First-principles data

Formula; Space group; System; Method; Remark; Ionization potential (IP) [eV]; measured
beta-Si3N4; P63/m; (0001) surface, 4.4 Å film; optB88-vdW; -; 5.97; -
4H-SiC; -; (10-10) facet, 5.3 Å film, hydrogen-capped; PBEsol; -; 5.09; -
CdS; -; (110) film, about 15 Å thick, with Te for the outermost S; HSE06@PBE; -; 5.45; -
Bi3SbTe4Se2; -; sheet; HSE06@PBE; doubtful; 5.62; -
In2GaAsSb2; P3m1; (11-20) surface, 4.5 Å film; LDA; -; 5.05; -
Si2CN4; Aea2; (100) surface, 13.8 Å film; PW91; -; 6.64; -
rhombohedral B2NP; R3m; (11-20) facet, 8.7 Å film; r2SCAN; -; 4.95; -
rhombohedral Ga2O3; R-3; (11-20) facet, 10.2 Å film; PBE; -; 7.64; -
TiSnS4; -; sheet; PBE; -; 6.39; -
hexagonal BaS; P63/mmc; (11-20) facet, 8.7 Å film; PBEsol; -; 4.12; BaS (cubic, Fm-3m): ionisation energy = 4.9 eV (298 K, photoelectric threshold)
diamond cubic Si; -; (001) facet, 17.8 Å film, hydrogen-capped; r2SCAN; -; 5.01; -
corundum-type In2O3; R-3c; (0001) facet, 9.7 Å film; HSE06@PBE; -; 7.68; In2O3 (Ia-3): ionisation energy = 8.15 eV
TiSnSe4; Imma; (110) surface, 5.2 Å film; PBE; -; 5.56; -
KO3Br; -; (11-20) film, about 12 Å thick, with S for the outermost O; PBEsol+D3; -; 6.17; -
HgTe; F-43m; (110) surface, 11.8 Å film; SCAN; -; 5.02; HgTe (F-43m): ionisation energy = 5.5 eV (photoelectric threshold)
Bi2Te3; -; sheet; PBE; -; 5.43; -
tetragonal BiCuSeO; P4/nmm; (100) facet, 7.9 Å film; PBE; -; 4.27; -
thortveitite-type In2Si2O7; -; (110) facet, 15.7 Å film; PBE; -; 7.23; -
Cr3AlO4Cl4; -; neutral O vacancy (next to 4 Cr) in a sheet, 24-atom cell; PBE; doubtful; 5.74; -
trigonal Cd2STe; P3m1; (11-20) facet, 4.3 Å film; r2SCAN; -; 5.99; -
monoclinic HfTiO4; P2/c; (001) facet, 5.0 Å film; PBE; -; 6.01; -
orthorhombic PdS2; Pbca; (010) facet, 8.4 Å film; PBE; -; 4.94; -
ScAlO3; R3c; (11-20) surface, 7.6 Å film; PBEsol; -; 6.60; -
orthorhombic Ga4AlP5; Imm2; (100) facet, 5.8 Å film; PBEsol; -; 5.53; -